Calculated properties

Sn on Hf's site next to Sr on Hf's site in monoclinic HfO2 (P21/c) (charge -1, spin 1/2, about C1 symmetry, nucleus: O with 1 O at 2.12 Å and 3 Hf at 2.14 to 2.19 Å, with the most spin) was studied in HSE (remark: this charge is never the stable one), where its isotropic part of the ¹⁷O hyperfine tensor equals -72.7 MHz, its ¹⁷O anisotropic hfi parameter (A∥ − a)/2 equals -86.0 MHz, its electric quadrupole interaction constant eQV_zz/h of O-17 equals -7.95 MHz, its EFG asymmetry parameter η equals 0.18, its integrated spin magnetization in the atom's Voronoi volume equals 0.525 electrons and its l = 0 projected spin population in the atom's PAW sphere equals 0.012 electrons.

Within rev-vdW-DF2, Al(CH3CH(CH2)CH3)2(EtC5H4) on an Al/Ru-terminated RuAl(110) slab (remark: an adsorbate's ring lies on the surface, and has nearly left its metal; some starts fell apart, so it may be short-lived) is found to have a ΔE_ZPE upon adsorption of -0.16 eV, a Bader charge on the adsorbate (net) of -0.50 e, a change in work function due to adsorption of one adsorbate per 1.77 nm² of -0.79 eV and a wavenumber of the stiffest harmonic adsorbate mode of 3062 cm⁻¹.